Computed values

When missing O atom with Cl added, near the boundary of amorphous ZrO2 on amorphous Al2O3 (at a depth of 0.1 Å in amorphous Al2O3 from interface 1) is calculated with TASK (remark: one site in one model; shallow levels aren't counted), the stable charge state at the VBM of amorphous ZrO2 is 1 e and the equilibrium charge state at E_F = E_C in a-ZrO2 is 0.00 e.